Computed values

Calculations on an adatom of Mg on free-standing monolayer h-BN with HSE06 (remark: lacks dispersion, which matters here; such sites, shapes and spins missed their lab check) yield a distance from the Mg atom to its nearest neighbour, B (charge 0) of 4.18 Å and a Bader charge of the Mg atom (charge 0) of 0.04 e.